crystal & space group & case & method & remark & result \\
\hline
cubic Pd$_{3}$Zr & Pm$\bar{3}$m, no. 221 & constrained to the YPd$_{3}$ lattice & LDA & - & DOS within ~0.2 eV of E$_{F}$ 0.451 states/eV per atom; mean magnitude of the group velocity on the Fermi surface 2.398 10⁵ m/s \\
hexagonal Pd$_{2}$ZnZr & P6$_{3}$/mmc, no. 194 & constrained to the MgZrPd$_{2}$ lattice & LDA & - & DOS within ~0.2 eV of E$_{F}$ 0.576 states/eV per atom \\
LaTiNO2 & I212121 & +3% biaxial strain in the (001) plane, other dimensions held & PBEsol & - & computed band gap 1.35 eV \\
tetragonal CoGaGe & P4/nmm, no. 129 & (001)-plane biaxial strain: +2.4% & rMS-RPBEl & - & net magnetic moment μ 0.21 μB per atom \\
cubic GeOTi$_{3}$ & Pm$\bar{3}$m, no. 221 & constrained to the Ti$_{3}$PbO lattice & r2SCAN+rVV10 & - & DOS within ~0.2 eV of E$_{F}$ 0.705 states/eV per atom; electron spin polarization in an energy window around E$_{F}$ -10.19 %; largest atomic spin magnetic moment 0.835 Bohr magnetons \\
Fr3HCl2 & P-3m1 & - & r2SCAN & - & ΔE$_{f}$ -1.50 eV/atom \\
LuZr4In & Cmmm & - & r2SCAN+SOC & - & average volume per atom 23.7 Å3/atom \\
triclinic As$_{4}$S$_{4}$Si$_{3}$Sn & P1, no. 1 & - & HSE06+D3(BJ) & - & computed min. direct gap 1.911 eV \\
cubic Pd$_{7}$W & Fm$\bar{3}$m, no. 225 & - & PET-OMat-S (machine-learned potential) & - & Voigt–Reuss–Hill shear modulus 74.28 GPa; modulus of elasticity (Hill average) 198.0 GPa; elastic stiffness constant C$_{11}$ 257.9 GPa; elastic stiffness constant C$_{12}$ 166.7 GPa; elastic stiffness constant C$_{44}$ 103.0 GPa; Poisson's ratio (Voigt–Reuss–Hill average) 0.333 \\
orthorhombic AlSc$_{6}$Zn$_{5}$ & Cmmm, no. 65 & - & PBEsol & - & DOS within ~0.4 eV of E$_{F}$ 0.791 states/eV per atom \\
orthorhombic As$_{2}$SnZn & Amm2, no. 38 & - & mBEEF & doubtful: it includes the strain energy of another functional's geometry & energy relative to the ordered I$\bar{4}$2d structure 50.55 meV atom⁻¹ \\
tetragonal Cu$_{2}$NaS$_{4}$V & P$\bar{4}$2m, no. 111 & -1.2% uniaxial deformation along [110] & r2SCAN & doubtful & direction-averaged hole mass m$_{h}$ (harmonic mean) 0.823 m₀ \\